Simulation summary

1. pristine molybdenum (110) substrate, surface Mo atom (bonded to 10 Mo, and to C and F of the adsorbate; level with the adsorbate-free surface's top heavy atom; one of 3 alike) beside reacted hexafluorobutadiene (split into C4F4 (on Mo) and 2 × F (on Mo)), adsorbed at a surface density of 0.89 × 10¹⁴ per cm²: r2SCAN+rVV10 (remark: other products may be lower) shortest Mo–Mo bond length 2.70 Å, maximum bond distance r_max(Mo–Mo) 3.14 Å, Mo–C bond length to the adsorbate 2.15 Å, Mo–F bond length to the adsorbate 2.28 Å